Simulation summary

- bare monoclinic HfO2(-111), surface Hf atom (bonded to 6 O, and to Cl of the adsorbate; 1.3 Å below the adsorbate-free surface's top heavy atom; one of 2 alike) beside reacted SiH3Cl (split into SiH3 (on O) and Cl (on Hf)), coverage 0.76 per nm²: r²SCAN+rVV10 (remark: other products may be lower) shortest bond length Hf-O 2.05 Å, longest bond length Hf-O 2.21 Å, bond length Hf-Cl (to the adsorbate) 2.54 Å